DFT results

[DFT-HSE06] orthorhombic IrPTe (Pca2_1): calculated bandgap energy = 1.37 eV
[DFT-HSE06] hexagonal ScCuGe (P6_3mc): calculated bandgap energy = 0.00 eV
[DFT-HSE06] monoclinic Na2PuSnTe4 (P2/m): calculated bandgap energy = 0.00 eV
[DFT-HSE06] Tl3PmSe3 (P21/m) (remark: 4f levels left out): calculated bandgap energy = 1.46 eV
[DFT-HSE06] trigonal RbAgMnBr6 (P312): calculated bandgap energy = 0.51 eV
[DFT-r2SCAN] orthorhombic Ba2Ag2Au3 (Cmcm): calculated bandgap energy = 0.00 eV
[DFT-HSE06] monoclinic TlTaS4 (C2/c): calculated bandgap energy = 1.67 eV
[DFT-HSE06] tetragonal Cs2ThBr5Cl (I4mm): calculated bandgap energy = 5.24 eV
[r2SCAN+U] monoclinic KTlPuCl6 (Cc): calculated bandgap energy = 1.58 eV
[DFT-HSE06] monoclinic lanthanum chloromolybdate (C2/m): calculated bandgap energy = 4.14 eV
[DFT-HSE06] monoclinic C8H6Br2CuN2 (C2/m): calculated bandgap energy = 2.66 eV
[DFT-HSE06] triclinic C11H11Br2NO5 (P-1): calculated bandgap energy = 3.01 eV